compound  space group  system  method  remark  result
titanium carbosilicide  P63/mmc, #194  Li diffusing by the vacancy mechanism, on Si's site, paired with a vacancy of Si  optB86b-vdW on r²SCAN geometries  the same calculation in r2SCAN missed its lab check  E_a for diffusion at constant c_v 0.90 eV
aqueous cleavage of the Si-O bond of Si(OH)3-OB(OH)3⁻ (a cluster model of borosilicate glass) by HF2⁻ with NH4⁺  -  3 further explicit waters, etchant at 1 mol/L, its parts already together, associative path  ωB97M-V/C-PCM//B3LYP-D4  this method missed its lab check  Gibbs energy of activation at 25 °C taken as the largest increase from the reactants or any preceding minimum 42.0 kJ/mol; log10(k_Eyring/s⁻¹) per bond at 25 °C with 1 mol/L pre-associated etchant 5.4
adsorbed AlHCl2 → adsorbed AlCl2 + adsorbed H on η2-CuAl(001) with Al/Cu termination, lattice axes labelled so that b < c < a  -  -  harmonic transition-state theory on RPBE//rev-vdW-DF2  -  log₁₀ of the forward rate constant k_f (s⁻¹) at 200 °C 4.7; log₁₀ of the forward rate constant k_f (s⁻¹) at 300 °C 6.1; log₁₀ of the forward rate constant k_f (s⁻¹) at 400 °C 7.2; log10 k_b (s⁻¹ per site, unit coverages) at 300 °C 8.5; log10 of the reactive sticking probability at 300 °C -0.3
titanium monosilicide  Pnma, #62  antisite mixing between the sublattices, long-range order parameter 0.50, where 1 is ordered and 0 random, begun with parallel moments  LDA on PBEsol geometries  the lattice partly rebuilt itself on relaxing; a cell changed shape, which a film might not allow; relaxed without spin  mean absolute local magnetic moment 0.00 μ_B; maximum magnitude of the on-site magnetic moment 0.00 μ_B
amorphous mixed oxide of indium, gallium and zinc in the atomic proportions 5:1:6  -  In atom (bonded to 6 O; 2.72 Å from the defect) at interstitial H (charge -1; as a hydroxyl; nearest metals Zn at 2.4 Å, Zn at 2.4 Å, Zn at 2.4 Å, Ga at 2.6 Å and In at 2.7 Å)  HSE06 on r²SCAN geometries  such values missed their lab check, which had only other elements; a learned potential made the glass; it may ionize in a larger cell; metals trap two of the electrons, and in HSE06 such forms are almost never as stable as charge +1; includes a lasting rearrangement of the glass; the sign means little, as η is near 1  quadrupole coupling constant C_Q of ¹¹⁵In -176 MHz
surface-fluorinated bixbyite In2O3(111) (F coverage: 3.4 atoms/nm²)  -  ligand transfer F* + AlH(CH3)2 → H* + AlF(CH3)2, which hands H to a top In atom (originally bonded to 3 O and 3 F), 1.78 nm² cell  RPBE//r²SCAN+rVV10  r2SCAN+rVV10 missed its lab check on barriers; a higher saddle may lie on the way; a lower path may exist; the barrier may be largely the molecule's release from another site; the reagent may bind far more strongly at the surface's O  activation energy from the adsorbed state 1.01 eV; overall energy barrier, desorption included (largest energy rise from any state to any later state) 1.01 eV
hafnon (hafnium(IV) silicate)  -  Ce on the Hf site  G₀W₀@r²SCAN + r²SCAN relaxation energies  less sure for a partly filled d or f shell; may be too deep; the host's gap may be too narrow; a doubtful quasiparticle; not converged with the cell's size; not checked against measurements  acceptor ionization energy (1-/0) 3.84 eV
a-In-Ga-O (cation ratio In:Ga = 1:1)  -  Ga atom (bonded to 4 O; 2.75 Å from the defect) at interstitial H (charge -1; as a hydroxyl; nearest metals In at 2.4 Å, Ga at 2.4 Å, Ga at 2.5 Å, Ga at 2.8 Å and Ga at 3.1 Å)  HSE06 on r²SCAN geometries  such values missed their lab check; a learned potential made the glass; it may ionize in a larger cell; metals trap two of the electrons, and in HSE06 such forms are almost never as stable as charge +1  C_Q (e²qQ/h) of ⁷¹Ga 24.1 MHz
β-gallia  C2/m, #12  Nb on the Ga site, charge +1, spin 1/2, on the Ga site with 6 O at a mean 2.00 Å, about Cs symmetry, nucleus: O with 3 Ga at 1.88 to 2.08 Å and 1 Nb at 2.14 Å, 2.14 Å from the atom with the most spin, mean of 2 alike  r²SCAN on HSE06 geometries  -  ¹⁷O C_Q -2.48 MHz; integrated spin magnetization in the atom's Voronoi volume 0.034 electrons
a single Pt adatom on Ru(0001) under 1.5% of biaxial tension  -  -  r²SCAN+rVV10  not checked against measurements  hopping diffusion barrier E_hop along the lowest-barrier direction 0.375 eV
gas-phase dissociative electron attachment e⁻ + Ni(OH)(iPr-amd) → Ni(iPr-amd)⁻ (rearranged) + OH  -  iPr-amd: N,N'-diisopropylacetamidinato  B2GP-PLYP-D3(BJ)//ωB97X-D3(BJ)  not checked against measurements; lacks the spin-orbit correction  reaction threshold energy from thermochemistry at 0 K 3.05 eV
beta-trisilicon tetranitride  -  B on the Si site neighboring Hf on the Si site, charge 0, spin 1/2, about Cs symmetry, nucleus: Si with 4 N at 1.73 to 1.76 Å, 3.2 Å from the atom with the most spin, mean of 2 alike  r²SCAN on HSE06 geometries  -  integrated spin magnetization in the atom's Voronoi volume 0.001 electrons